With WC, we obtain for HfSi2 in Immm a density of states within about 0.2 eV of the Fermi level of 0.559 states/eV per atom and a mean Fermi velocity of 5.811 10⁵ m/s.
Calculations on Nb2CN in P3m1 with DFT-r2SCAN yield a density of states within about 0.2 eV of the Fermi level of 0.648 states/eV per atom and a mean Fermi velocity of 3.499 10⁵ m/s.
Calculations on Mn2CoPd in P-6m2 with DFT-PBE (remark: not the ground state) yield a density of states within about 0.2 eV of the Fermi level of 0.638 states/eV per atom, a mean Fermi velocity of 3.698 10⁵ m/s, a spin polarisation near the Fermi level of -16.10 %, a largest spin moment on one atom of 3.538 μB, a Drude plasma energy (mean over directions) of 4.835 eV and a Drude plasma energy (in the basal plane) of 5.057 eV.
With DFT-PBEsol, we obtain for CaHfNi4Si4 in C2/m (+2% uniaxial strain along [100]) a density of states within about 0.2 eV of the Fermi level of 0.650 states/eV per atom, an energy relative to the unstrained cell of 2.939 meV/atom and a uniaxial stress, positive in tension of 3.419 GPa.